Computed values

Task: estimate the r2SCAN with semicore states result for an O atom (bonded to 2 In and 2 Zn at 1.98 to 2.17 Å) in amorphous In-Ga-Zn oxide (In:Ga:Zn = 3:1:2) (defect-free, quenched sample 3) (remark: such values missed their lab check; a learned potential made the glass).
Answer: ¹⁷O quadrupole coupling constant (C_Q) -2.78 MHz

Task: estimate the r2SCAN+rVV10 result for an O atom (in C9H10O2Ru; bonded to C) of reacted RuCpEt(CO)2 (inserted into a surface Si-N bond) on amorphous Si₃N₄ surface with 4.3 NH₂ and 4.3 NH groups per nm² (coverage 0.86 per nm²) (remark: one small patch, and a learned potential made the glass; the surface is metastable, as it has a lower form; other products may be lower).
Answer: bonded O–C distance 1.17 angstrom and perpendicular height above the outermost heavy atom of the adsorbate-free substrate 1.0 angstrom